First-principles data

* 4H-SnS₂ (space group P6₃mc), shear strain of +0.75% between the [11̄00] and [112̄0] directions: rVV10 elastic strain energy 0.171 meV per atom, shear stress τ 0.309 GPa
* Al₄InSbAs₄ (space group Imm2), (001)-plane biaxial strain: +1%: PET-OMat-S (machine-learned potential) elastic strain energy 1.402 meV per atom, mean in-plane stress σ_∥ (positive = tensile) 0.861 GPa
* Sn2PtS3Se3 (space group P3m1), +2.4% uniaxial strain along [0001], other dimensions held: r²SCAN+D3(BJ) elastic strain energy 1.040 meV per atom, applied uniaxial stress (σ > 0 for tension) 0.575 GPa
* AgGaO2 (space group I-42d), +2.4% uniaxial strain along [110]: SevenNet-0 (machine-learned potential) elastic strain energy 1.673 meV per atom, applied uniaxial stress (σ > 0 for tension) 1.572 GPa
* SnCu₂SiO₆ (space group Pmm2), shear strain of +0.75% between the [100] and [010] directions: PET-OMat-S (machine-learned potential) (remark: not the ground state) elastic strain energy 0.058 meV per atom, shear stress τ 0.162 GPa
* Tl₂MgSiSe₄ (space group I4̄2m), (001)-plane biaxial strain: -1%: DFT (PBEsol) elastic strain energy 0.953 meV per atom, mean in-plane stress σ_∥ (positive = tensile) -0.609 GPa
* Mg2Zn3SSe4 (space group R3m), -0.8% biaxial strain in the (10-10) plane: DFT (r2SCAN) elastic strain energy 0.974 meV per atom, mean in-plane stress σ_∥ (positive = tensile) -0.839 GPa
* PbS₂ (space group I4/mcm), uniaxial strain ε = +3.6% along [100]: r²SCANh elastic strain energy 3.428 meV per atom, applied uniaxial stress (σ > 0 for tension) 1.342 GPa
* ringwoodite (Mg₂SiO₄), (001)-plane biaxial strain: -2.4%: DFT (PBEsol) elastic strain energy 13.05 meV per atom, mean in-plane stress σ_∥ (positive = tensile) -9.669 GPa
* MgZnTe2 (space group R3m), +1.5% biaxial strain in the (0001) plane: DFT (r2SCAN) elastic strain energy 3.462 meV per atom, mean in-plane stress σ_∥ (positive = tensile) 1.198 GPa
* cotunnite HfO₂ (space group Pnma), (001)-plane biaxial strain: -2.4%: MS-B86bl elastic strain energy 17.02 meV per atom, mean in-plane stress σ_∥ (positive = tensile) -11.69 GPa
* BiLiRb₂ (space group Cmcm), (001)-plane biaxial strain: +1%: r²SCAN+SOC elastic strain energy 0.590 meV per atom, mean in-plane stress σ_∥ (positive = tensile) 0.224 GPa
* ZnSe, (110)-plane biaxial strain: +1%: Stillinger-Weber (force field) elastic strain energy 1.501 meV per atom, mean in-plane stress σ_∥ (positive = tensile) 1.057 GPa
* Al₄InP₄Sb (space group R3m), uniaxial strain ε = +3% along [112̄0]: DFT (LDA) elastic strain energy 6.623 meV per atom, applied uniaxial stress (σ > 0 for tension) 3.084 GPa
* high-temperature hexagonal Al₂BaO₄, uniaxial strain ε = -0.75% along [11̄00]: DFT (r2SCAN) elastic strain energy 0.301 meV per atom, applied uniaxial stress (σ > 0 for tension) -0.864 GPa
* In₂Te₅ (space group C2/m), uniaxial strain ∥ [010]: +2.25%, transverse dimensions constant: r²SCAN+D3(BJ) elastic strain energy 3.176 meV per atom, applied uniaxial stress (σ > 0 for tension) 1.273 GPa
* wurtzite CdS (space group P6₃mc), uniaxial strain ε = -1.5% along [11̄00]: optB86b-vdW elastic strain energy 0.859 meV per atom, applied uniaxial stress (σ > 0 for tension) -0.634 GPa
* Ga₃In₂P₂As₃ (space group Imm2), (001)-plane biaxial strain: +1%: PET-MAD-S 1.6 (machine-learned potential) elastic strain energy 1.517 meV per atom, mean in-plane stress σ_∥ (positive = tensile) 0.971 GPa
* 4H-SiC (space group P63mc), -1% biaxial strain in the (10-10) plane: Tersoff (force field) elastic strain energy 3.707 meV per atom, mean in-plane stress σ_∥ (positive = tensile) -5.993 GPa
* KCsBrI (space group R3m), uniaxial strain ε = -1% along [0001]: SCAN+rVV10 elastic strain energy 0.163 meV per atom, applied uniaxial stress (σ > 0 for tension) -0.095 GPa
* Al₂SrC₂ (space group P3̄m1), (0001)-plane biaxial strain: +2.4%, cell clamped out of plane: DFT (PBEsol) elastic strain energy 14.60 meV per atom, mean in-plane stress σ_∥ (positive = tensile) 6.794 GPa
* Sr3Sc2O6 (space group I4/mmm), -1.2% biaxial strain in the (001) plane: DFT (PBEsol) elastic strain energy 3.210 meV per atom, mean in-plane stress σ_∥ (positive = tensile) -2.947 GPa
* WSTe (space group R3m), +2% biaxial strain in the (0001) plane, other dimensions held: rev-vdW-DF2 elastic strain energy 11.50 meV per atom, mean in-plane stress σ_∥ (positive = tensile) 3.998 GPa
* NbP₂ (space group C2/m), (001)-plane biaxial strain: -0.5%: DFT (r2SCAN) elastic strain energy 0.824 meV per atom, mean in-plane stress σ_∥ (positive = tensile) -1.626 GPa
* Al₂In₂SbAs₃ (space group P4̄m2), uniaxial strain ε = -0.75% along [001]: DFT (r2SCAN) elastic strain energy 0.271 meV per atom, applied uniaxial stress (σ > 0 for tension) -0.424 GPa
* cubic CaZrF6 (space group Fm-3m), +2.4% biaxial strain in the (001) plane, other dimensions held: MACE-MPA-0 (machine-learned potential) elastic strain energy 9.309 meV per atom, mean in-plane stress σ_∥ (positive = tensile) 2.844 GPa
* La₆As₃P (space group Cm), uniaxial strain ε = +1.5% along [100]: SevenNet-0 (machine-learned potential) elastic strain energy 0.670 meV per atom, applied uniaxial stress (σ > 0 for tension) 0.459 GPa
* ScYN₂ (space group Pmmn), (001)-plane biaxial strain: +1.5%, cell clamped out of plane: DFT (r2SCAN) elastic strain energy 7.855 meV per atom, mean in-plane stress σ_∥ (positive = tensile) 6.547 GPa
* Al₄N₃P (space group P4̄3m), (001)-plane biaxial strain: +2.25%: vdW-DF-cx elastic strain energy 7.564 meV per atom, mean in-plane stress σ_∥ (positive = tensile) 4.110 GPa
* Ga₂CS (space group I4̄2d), (100)-plane biaxial strain: -1.2%: DFT (PBEsol) elastic strain energy 2.605 meV per atom, mean in-plane stress σ_∥ (positive = tensile) -2.256 GPa
* BiBa₂KO₅ (space group Immm), (010)-plane biaxial strain: -3%, cell clamped out of plane: DFT (PBEsol) elastic strain energy 23.46 meV per atom, mean in-plane stress σ_∥ (positive = tensile) -7.230 GPa
* chalcopyrite GaCuTe₂ (space group I4̄2d), uniaxial strain ε = -3% along [110]: MACE-MPA-0+D3(BJ) (machine-learned potential) elastic strain energy 5.081 meV per atom, applied uniaxial stress (σ > 0 for tension) -1.994 GPa